Calculated properties

compound  symmetry  theory  result
Ca$_2$MnInO$_5$  P2$_1$  r2SCAN+U  mean vibrational wavenumber of the Ca sublattice 213 cm-1; mean vibrational wavenumber of the Mn sublattice 266 cm-1; mean vibrational wavenumber of the In sublattice 177 cm-1; mean vibrational wavenumber of the O sublattice 392 cm-1
Tb$_2$Ru$_2$O$_7$ pyrochlore  -  r2SCAN  mean vibrational wavenumber of the Tb sublattice 126 cm-1; mean vibrational wavenumber of the Ru sublattice 245 cm-1; mean vibrational wavenumber of the O sublattice 440 cm-1
Ag$_2$GaAlS$_4$  I$\bar{4}$  r2SCAN  mean vibrational wavenumber of the Ag sublattice 68 cm-1; mean vibrational wavenumber of the Ga sublattice 180 cm-1; mean vibrational wavenumber of the Al sublattice 327 cm-1; mean vibrational wavenumber of the S sublattice 264 cm-1
CoRu$_7$  P$\bar{6}$m2  r2SCAN  mean vibrational wavenumber of the Co sublattice 206 cm-1; mean vibrational wavenumber of the Ru sublattice 193 cm-1
Tl$_3$AsO$_4$  P6$_3$  r2SCAN  mean vibrational wavenumber of the Tl sublattice 55 cm-1; mean vibrational wavenumber of the As sublattice 311 cm-1; mean vibrational wavenumber of the O sublattice 401 cm-1
Sr2InRh3O8  R3m  r2SCAN  mean vibrational wavenumber of the Sr sublattice 135 cm-1; mean vibrational wavenumber of the In sublattice 170 cm-1; mean vibrational wavenumber of the Rh sublattice 245 cm-1; mean vibrational wavenumber of the O sublattice 448 cm-1
InAlAs$_2$  R3m  r2SCAN+rVV10  mean vibrational wavenumber of the In sublattice 128 cm-1; mean vibrational wavenumber of the Al sublattice 286 cm-1; mean vibrational wavenumber of the As sublattice 175 cm-1
Na4VO4(OH)  Pnma  r2SCAN  mean vibrational wavenumber of the Na sublattice 189 cm-1; mean vibrational wavenumber of the V sublattice 421 cm-1; mean vibrational wavenumber of the O sublattice 389 cm-1; mean vibrational wavenumber of the H sublattice 1596 cm-1
Ag3Cu3P2S8  P1  r2SCAN  mean vibrational wavenumber of the Ag sublattice 70 cm-1; mean vibrational wavenumber of the Cu sublattice 111 cm-1; mean vibrational wavenumber of the P sublattice 374 cm-1; mean vibrational wavenumber of the S sublattice 263 cm-1
InMo$_3$Te$_3$  P6$_3$/m  r2SCAN+rVV10  mean vibrational wavenumber of the In sublattice 39 cm-1; mean vibrational wavenumber of the Mo sublattice 209 cm-1; mean vibrational wavenumber of the Te sublattice 107 cm-1
Mg$_3$WN$_3$  Cmcm  r2SCAN  mean vibrational wavenumber of the Mg sublattice 308 cm-1; mean vibrational wavenumber of the W sublattice 147 cm-1; mean vibrational wavenumber of the N sublattice 518 cm-1
La4CuO7  C2/m  r2SCAN  mean vibrational wavenumber of the La sublattice 139 cm-1; mean vibrational wavenumber of the Cu sublattice 214 cm-1; mean vibrational wavenumber of the O sublattice 348 cm-1
Ca$_3$InP$_3$  Pnma  r2SCAN  mean vibrational wavenumber of the Ca sublattice 169 cm-1; mean vibrational wavenumber of the In sublattice 123 cm-1; mean vibrational wavenumber of the P sublattice 230 cm-1
FrOs$_2$O$_6$  Fd$\bar{3}$m  r2SCAN  mean vibrational wavenumber of the Fr sublattice 47 cm-1; mean vibrational wavenumber of the Os sublattice 188 cm-1; mean vibrational wavenumber of the O sublattice 422 cm-1
Ba$_2$InBiO  P2$_1$/m  r2SCAN+rVV10  mean vibrational wavenumber of the Ba sublattice 84 cm-1; mean vibrational wavenumber of the In sublattice 106 cm-1; mean vibrational wavenumber of the Bi sublattice 68 cm-1; mean vibrational wavenumber of the O sublattice 300 cm-1
CaSeO$_3$  P2$_1$/c  r2SCAN  mean vibrational wavenumber of the Ca sublattice 205 cm-1; mean vibrational wavenumber of the Se sublattice 266 cm-1; mean vibrational wavenumber of the O sublattice 416 cm-1